{"formula": "α-SnS", "sg": "Pnma", "case": "-1.5% uniaxial strain along [010]", "xc": "DFT (r2SCAN)", "energy relative to the unstrained cell [meV/atom]": 0.852, "uniaxial stress, positive in tension [GPa]": -0.702}
{"formula": "AlAuS2", "sg": "C2/c", "case": "(001)-plane biaxial strain: -0.75%", "xc": "PET-OMat-S (machine-learned potential)", "energy relative to the unstrained cell [meV/atom]": 0.809, "mean in-plane stress, positive in tension [GPa]": -0.877}
{"formula": "epsilon-InAu3", "case": "(001)-plane biaxial strain: +1.5%", "xc": "r2SCAN+SOC", "remark": "doubtful", "energy relative to the unstrained cell [meV/atom]": 3.165}
{"formula": "rock salt cadmium sulfide", "sg": "Fm-3m", "case": "(111)-plane biaxial strain: +2%", "xc": "TM", "energy relative to the unstrained cell [meV/atom]": 5.553, "mean in-plane stress, positive in tension [GPa]": 2.376}
{"formula": "rock-salt AgCl", "sg": "Fm-3m", "case": "-0.8% uniaxial strain along [111]", "xc": "PET-OMAD-S (machine-learned potential)", "energy relative to the unstrained cell [meV/atom]": 0.065, "uniaxial stress, positive in tension [GPa]": -0.122}
{"formula": "Hg5MgSe4Te2", "sg": "P3m1", "case": "(0001)-plane biaxial strain: -1%", "xc": "DFT (PBEsol)", "energy relative to the unstrained cell [meV/atom]": 1.485, "mean in-plane stress, positive in tension [GPa]": -0.787}
{"formula": "L12 SnPd3", "sg": "Pm-3m", "case": "(111)-plane biaxial strain: -1.5%", "xc": "hybrid DFT (HSE06)", "energy relative to the unstrained cell [meV/atom]": 5.145, "mean in-plane stress, positive in tension [GPa]": -3.975}
{"formula": "RuAl2", "sg": "Fddd", "case": "-2% biaxial strain in the (001) plane", "xc": "PET-MAD-S 1.6 (machine-learned potential)", "energy relative to the unstrained cell [meV/atom]": 12.15, "mean in-plane stress, positive in tension [GPa]": -7.421}
{"formula": "Ti3Pd5", "sg": "P4/mmm", "case": "+1.6% biaxial strain in the (110) plane", "xc": "MEAM (force field)", "energy relative to the unstrained cell [meV/atom]": 7.262, "mean in-plane stress, positive in tension [GPa]": 4.597}
{"formula": "ordered Rb0.5Li0.5Cl", "sg": "P4/nmm", "case": "uniaxial strain ε = +2.4% along [001]", "xc": "DFT (PBEsol)", "energy relative to the unstrained cell [meV/atom]": 1.423, "uniaxial stress, positive in tension [GPa]": 0.816}
{"formula": "ordered Mg0.5Zn0.5Se", "sg": "P-4m2", "case": "(001)-plane biaxial strain: +0.75%", "xc": "WC", "energy relative to the unstrained cell [meV/atom]": 0.471, "mean in-plane stress, positive in tension [GPa]": 0.410}
{"formula": "SnSTe", "sg": "I212121", "case": "-3% [100] uniaxial strain, lateral dimensions fixed", "xc": "PBEsol+D3", "remark": "doubtful: it relaxed to a cell whose proportions differ from the given one's by over 8%", "energy relative to the unstrained cell [meV/atom]": 4.198, "uniaxial stress, positive in tension [GPa]": -1.443}
{"formula": "Al2B3N5", "sg": "I-4m2", "case": "(100) in-plane biaxial strain of +2%, no out-of-plane cell relaxation", "xc": "DFT (PBEsol)", "energy relative to the unstrained cell [meV/atom]": 13.71, "mean in-plane stress, positive in tension [GPa]": 14.28}
{"formula": "ordered Ga0.2Al0.8P", "sg": "I-4", "case": "(110)-plane biaxial strain: +1%", "xc": "DFT (r2SCAN)", "energy relative to the unstrained cell [meV/atom]": 2.118, "mean in-plane stress, positive in tension [GPa]": 1.641}
{"formula": "AlKSeTe", "sg": "I212121", "case": "uniaxial strain ε = +1.2% along [010]", "xc": "mBEEF", "energy relative to the unstrained cell [meV/atom]": 0.574, "uniaxial stress, positive in tension [GPa]": 0.476}
{"formula": "Ga2In5P5As2", "sg": "R3m", "case": "(0001)-plane biaxial strain: -0.75%", "xc": "r2SCAN+D3(BJ)-ATM", "energy relative to the unstrained cell [meV/atom]": 1.305, "mean in-plane stress, positive in tension [GPa]": -1.144}
{"formula": "NaInSe2", "sg": "P-3m1", "case": "-3% biaxial strain in the (0001) plane, other dimensions held", "xc": "DFT (PBEsol)", "energy relative to the unstrained cell [meV/atom]": 17.09, "mean in-plane stress, positive in tension [GPa]": -4.089}
{"formula": "YSF", "sg": "Pnma", "case": "-1% biaxial strain in the (001) plane", "xc": "DFT (r2SCAN)", "energy relative to the unstrained cell [meV/atom]": 1.499, "mean in-plane stress, positive in tension [GPa]": -1.176}
{"formula": "Al2Se5", "sg": "I4/m", "case": "+2% uniaxial strain along [100], other dimensions held", "xc": "PET-MAD-S 1.6 (machine-learned potential)", "energy relative to the unstrained cell [meV/atom]": 1.619, "uniaxial stress, positive in tension [GPa]": 1.027}
{"formula": "calcium telluride (CaTe)", "sg": "P63/mmc", "case": "uniaxial strain ε = +0.5% along [1-100]", "xc": "PET-OMat-S+D3(BJ) (machine-learned potential)", "energy relative to the unstrained cell [meV/atom]": 0.129, "uniaxial stress, positive in tension [GPa]": 0.261}
{"formula": "CaZnGa2Al", "sg": "I-4m2", "case": "+3% biaxial strain in the (001) plane", "xc": "r2SCAN+SOC", "remark": "doubtful", "energy relative to the unstrained cell [meV/atom]": 14.24}
{"formula": "Hg3SeTe2", "sg": "I-4m2", "case": "-2.25% uniaxial strain along [100], other dimensions held", "xc": "DFT (r2SCAN)", "energy relative to the unstrained cell [meV/atom]": 3.523, "uniaxial stress, positive in tension [GPa]": -1.535}
{"formula": "CsKPdCl4", "sg": "Pmmm", "case": "-3% biaxial strain in the (001) plane", "xc": "DFT (r2SCAN)", "energy relative to the unstrained cell [meV/atom]": 5.627, "mean in-plane stress, positive in tension [GPa]": -0.953}
{"formula": "In6P3AsSb2", "sg": "P3m1", "case": "-1% uniaxial strain along [1-100]", "xc": "DFT (r2SCAN)", "energy relative to the unstrained cell [meV/atom]": 0.526, "uniaxial stress, positive in tension [GPa]": -0.661}
{"formula": "In3BN3P", "sg": "P3m1", "case": "(11-20)-plane biaxial strain: -2%", "xc": "N12", "energy relative to the unstrained cell [meV/atom]": 10.59, "mean in-plane stress, positive in tension [GPa]": -5.750}
{"formula": "PbBaI", "sg": "R-3m", "case": "uniaxial strain ε = +1% along [11-20]", "xc": "MACE-MPA-0+D3(BJ) (machine-learned potential)", "energy relative to the unstrained cell [meV/atom]": 0.260, "uniaxial stress, positive in tension [GPa]": 0.197}
{"formula": "stannite copper zinc germanium selenide", "case": "uniaxial strain ε = -2.4% along [100]", "xc": "DFT (PBEsol)", "energy relative to the unstrained cell [meV/atom]": 1.846, "uniaxial stress, positive in tension [GPa]": -1.135}
{"formula": "Cu2CdSnS2Se2", "sg": "C2", "case": "+1.5% biaxial strain in the (001) plane, other dimensions held", "xc": "r2SCAN+rVV10", "energy relative to the unstrained cell [meV/atom]": 4.655, "mean in-plane stress, positive in tension [GPa]": 2.142}
{"formula": "MgCN2", "sg": "R-3m", "case": "+1.5% biaxial strain in the (0001) plane", "xc": "DFT (PBEsol)", "energy relative to the unstrained cell [meV/atom]": 2.304, "mean in-plane stress, positive in tension [GPa]": 2.440}
{"formula": "ordered Mg0.2Cd0.8O", "sg": "I4/m", "case": "(100) in-plane biaxial strain of +2%, no out-of-plane cell relaxation", "xc": "DFT (PBEsol)", "remark": "doubtful: two programs disagree under PBEsol", "energy relative to the unstrained cell [meV/atom]": 9.321}
{"formula": "NiPtTi2Ge2", "sg": "R3m", "case": "uniaxial strain ε = -1% along [0001]", "xc": "DFT (PBEsol)", "energy relative to the unstrained cell [meV/atom]": 1.154, "uniaxial stress, positive in tension [GPa]": -2.319}
{"formula": "carbon (C)", "sg": "Fd-3m", "case": "uniaxial strain ε = +2.4% along [111]", "xc": "PET-OMat-S (machine-learned potential)", "energy relative to the unstrained cell [meV/atom]": 11.04, "uniaxial stress, positive in tension [GPa]": 25.40}